{"compound": "MgK₂Te₂", "space_group": "#72", "method": "r²SCAN+rVV10", "compression modulus [GPa]": 19}
{"compound": "Si₂P₂S", "space_group": "#36", "method": "r²SCAN+rVV10", "compression modulus [GPa]": 49}
{"compound": "CuAu-ordered AlGaN₂", "method": "DFT-r2SCAN", "compression modulus [GPa]": 204}
{"compound": "HfZrBe4", "space_group": "P6/mmm", "method": "DFT-PBEsol", "compression modulus [GPa]": 128}
{"compound": "RuCo₃B₄", "space_group": "#6", "method": "DFT-r2SCAN", "compression modulus [GPa]": 290}
{"compound": "In₂TlRbSe₄", "space_group": "#97", "method": "r²SCAN+rVV10", "compression modulus [GPa]": 29}
{"compound": "Rh₂ZnTe₄", "space_group": "#227", "method": "r²SCAN+rVV10", "compression modulus [GPa]": 79}
{"compound": "Ta₇Cu₆LuO₂₂", "space_group": "#5", "method": "r²SCAN+U", "compression modulus [GPa]": 191}
{"compound": "Cu₂LaO₄", "space_group": "#15", "method": "r²SCAN+U", "compression modulus [GPa]": 156}
{"compound": "K₂Se₃", "space_group": "#41", "method": "r²SCAN+rVV10", "compression modulus [GPa]": 19}
{"compound": "Ga₂In₇Ni₉", "space_group": "#191", "method": "DFT-r2SCAN", "compression modulus [GPa]": 123}
{"compound": "ReOsAl", "space_group": "I4mm", "method": "DFT-r2SCAN", "compression modulus [GPa]": 277}